DFT results

formula, symmetry, functional, volume [Å³ per atom]
tetragonal AlZr, #129, PBEsol, 19